r2SCAN-D4//ωB97X-D3(BJ) run on gas-phase dissociative ionization e⁻ + n-C4F9 → C2F5 + C2F4⁺ + 2 e⁻, parent molecule: nonafluorobutyl radical (remark: not checked against measurements) finished: thermochemical threshold energy at 0 K = 11.13 eV
DFT-LDA run on Fe-doped, O-deficient tetragonal HfO2 (P42/nmc) with Fe on 18.8% of cation sites and compensating vacancies on 4.69% of O sites, zero pressure, one Hf26Fe6O61 SQS (remark: the same calculation in r2SCAN+rVV10 missed its lab check; the tetragonal cell is distorted, and is tetragonal only on average) finished: energy relative to the polar Pca21 phase = -26.8 meV per formula unit
CCSD(T)//ωB97X-D3(BJ) run on gas-phase dissociative ionization e⁻ + InMe2(PH3) → InMe2 + PH3⁺ + 2 e⁻ (remark: not checked against measurements) finished: thermochemical threshold energy at 0 K = 10.04 eV
r2SCAN ΔSCF on r2SCAN+rVV10 geometries run on silicon (100) surface in the 2×1 reconstruction with one fluorine atom bonded to each dimer atom, N atom (in N2, which has no bond to the surface; bonded to N; one of 2 alike) of reacted N2O (split into N2 (with no bond to the surface) and O (on Si)), adsorption density 0.85 nm⁻² (remark: not checked against measurements; other products may be lower) finished: initial-state part of the N 1s shift (relative to N bonded to N in gaseous N2O) = 0.70 eV
ωB97M-V//ωB97X-D3(BJ) run on the gas-phase dissociation (SiH3)2O → SiH2(OSiH3) + H (remark: not checked against measurements) finished: bond dissociation energy at 0 K = 3.97 eV
PBE0-D3(BJ) on r2SCAN+rVV10 geometries run on amorphous Si28B24N54C8H10 cell representing SiBCN with 8 at.% H, reaction Si-C + H2O → Si-OH + H-C of one molecule with one Si-C bond, site-averaged over 3 representative bonds (remark: the same calculation in r2SCAN+rVV10 missed its lab check on reaction energies; the glass is a bond-switching model; this glass's gap and easiest reactions may be those of defects; many such bonds gave no path; at some sites the attacked bond doesn't fully break) finished: reaction energy (from the free gas and the empty glass, negative if favourable) = 1.66 eV
DD-PBE0 on r2SCAN+rVV10 geometries run on CaHfO3 with the perovskite structure, P21/m phase, (001) film, biaxial strain of -3% (remark: not checked against measurements) finished: computed band gap = 6.65 eV
ωB97X-D3(BJ) run on an intermediate of the gas-phase silylation IrCl3 + SiH4 → Ir(SiH3)Cl2 + HCl, triplet, whose only reacting bonds are the old Ir-Cl and the new Ir-Si finished: Ir-Cl distance (bond that the reaction breaks) = 2.24 Å, Ir-Cl Mayer bond order (bond that the reaction breaks) = 0.99, H-Si distance (bond that the reaction breaks) = 2.08 Å, H-Si Mayer bond order (bond that the reaction breaks) = 0.18, Ir-Si distance (bond that the reaction forms) = 2.38 Å, Ir-Si Mayer bond order (bond that the reaction forms) = 0.83
rev-vdW-DF2 run on the reaction SiCl3N(C(CH3)(NCH3))(CH3)* → Me-amd* + SiCl3* on Co/Si-terminated CoSi(100), Me-amd: N,N'-dimethylacetamidinate (remark: this method missed its lab check; DFT didn't follow the whole path) finished: energy of the transition state relative to the gas-phase reactant = -1.07 eV
r2SCAN meta-GGA run on Ca-doped m-ZrO2 (P21/c), 6.25 cat% Ca, with 3.12% compensating O vacancies, zero pressure, one Zr30Ca2O62 SQS (remark: not checked against measurements) finished: mean optical permittivity = 4.71
r2SCAN+rVV10//rev-vdW-DF2 run on SiCl(CH3)3(a) → Si(CH3)3(a) + Cl(a) on the Cu(111) facet (remark: the same calculation in rev-vdW-DF2 missed its lab check) finished: activation barrier from the adsorbed reactant = 0.97 eV, energy of the transition state relative to the gas-phase reactant = 0.38 eV
rev-vdW-DF2//r2SCAN+rVV10 run on F-substituted rutile TiO2(110) (initially bare, 5.2 O/nm² replaced, 2 F per O), 1.15 nm² surface cell (remark: sensitive to the slab's thickness) finished: shift of the vacuum level from the unmodified surface (against the potential deep in the slab) = 1.61 eV
RPBE//rev-vdW-DF2 run on ring-C5 adsorbed on Rh(111), ring-C5: a ring of bare carbon atoms (remark: the same calculation in rev-vdW-DF2 missed its lab check) finished: formation energy (against CH4(g) and H2(g)) = 11.78 eV
r2SCAN+rVV10 run on amorphous HfO2 with 6.7 OH per nm², reaction Hf(NMe2)4 → HfC8H24N4(H)* (in which the surface's O-H bond parts, with what it took from the surface in brackets; Hf(NMe2)4 = tetrakis(dimethylamido)hafnium) at a full inhibitor layer of aniline (bound by aniline + OH* → C6H6N* + H2O; 4.2 per nm²), 1.19 nm² cell (remark: one patch of a glass that a learned potential made) finished: reacting N-H distance at the transition state = 1.38 Å, reacting O-H distance at the transition state = 1.20 Å
ωB97X-D3(BJ) run on gaseous GaMe2(O2CH)⁺, doublet, cation of: (formato)dimethylgallium finished: zero-point energy = 2.571 eV
RPBE run on TaN [P-6m2], WC-type structure, under a constant hydrostatic pressure of 8 GPa, in tension along [0001], other stresses relaxed, stress and strain counted from the hydrostatic state (remark: past the first instability in r2SCAN) finished: true tensile stress (at 17.5% tensile strain) = 91.9 GPa, true tensile stress (at 20% tensile strain) = 99.1 GPa, true tensile stress (at 22.5% tensile strain) = 105.1 GPa, true tensile stress (at 25% tensile strain) = 109.8 GPa, true tensile stress (at 27.5% tensile strain) = 113.4 GPa, true tensile stress (at 30% tensile strain) = 115.3 GPa
B2GP-PLYP-D3(BJ)//ωB97X-D3(BJ) run on gaseous CHFBr2, name: dibromofluoromethane finished: vertical ionization energy = 10.63 eV
r2SCAN meta-GGA run on rhenium (Re) [P63/mmc], point defect Si_Re finished: Bader charge of Si = -0.03 e, magnetic moment of Si = 0.0 μB, relaxation volume = -1.7 Å³, shortest Si-Re distance = 2.74 Å
r2SCAN+rVV10 run on fluorinated β-Ga2O3(010) with 11.6×10¹⁴ F/cm², ligand transfer F* + CCl4 → Cl* + CFCl3, which hands Cl to a top Ga atom (originally bonded to 3 F and 2 O), 1.37 nm² surface cell (remark: this method missed its lab check on barriers; includes a rearrangement after desorption; the saddle may be that of another motion; the surface is metastable, as it has a lower form) finished: overall barrier (largest rise from any state to a later one, desorption included) = 0.44 eV
r2SCAN+rVV10 run on wurtzite AlN with 45.8% Sc on the cation sublattice, zero pressure, one Al26Sc22N48 SQS finished: mean Bader charge of Al = 2.49 e, mean Bader charge of Sc = 1.88 e, mean Bader charge of N = -2.21 e
r2SCAN+rVV10 run on Ge(110):H, reaction SiHSiH3(g) + H* → SiH2(SiH3)* (insertion in a surface bond) at a surface Ge atom, 1.36 nm² surface cell (remark: a structure isn't fully relaxed) finished: zero-point correction to the reaction energy (from the separated reactants to the product) = 0.13 eV
DFT (PBEsol) run on AlN(10-10) surface with each top-layer Al capped by one NH2 and each top-layer N by one H, band of the antisymmetric N-H stretch of weakly hydrogen-bonded NH2 bonded to Al (4 modes per cell) at the reacting site after the step N-H* + MoO2Cl2 → N-MoO2Cl* + HCl, cell area 0.9 nm² (remark: the product may have lower forms) finished: harmonic wavenumber (intensity-weighted mean) = 3424 cm-1
DLPNO-CCSD(T)/CBS//B3LYP-D4 plus ωB97M-V/SMD solvation run on aqueous-phase reaction between HF and Si(NH2)3(OSiH3) forming SiF(NH2)3 and SiH3(OH), 1 molar in pure water, molecules treated as undissociated, explicit solvent omitted (remark: checked against only a few measurements; the continuum hydrates HF too weakly) finished: Gibbs energy of reaction at 25 °C = -36.2 kJ/mol
transition-state theory on rev-vdW-DF2//r2SCAN+rVV10 run on amorphous SiO2 with 4.1 OH per nm², reaction [C4H9O3P]H* + RuCp2 → [C4H9O3P]Ru(C5H5)* + CpH (RuCp2 = bis(cyclopentadienyl)ruthenium) at a full inhibitor layer of butylphosphonic acid (bound by BuPO3H2 + OH* → PC4H10O3* + H2O; 3.4 per nm²), 1.45 nm² cell, gas at 10 Pa (remark: not checked against measurements; one patch of a glass that a learned potential made; the slab has a lower form; with estimated vibrations) finished: Arrhenius activation energy of the reaction from the adsorbed state (250 °C) = 2.67 eV, log10 of the rate constant of the reaction from the adsorbed state in s⁻¹ (250 °C) = -14.1, log10 of the reverse rate constant in s⁻¹ (250 °C) = 1.6, Arrhenius activation energy of desorption of the gaseous product (250 °C) = 0.96 eV, log10 of the rate constant of desorption of the gaseous product in s⁻¹ (250 °C) = 8.4, log10 of the reaction probability per collision (250 °C) = -24.5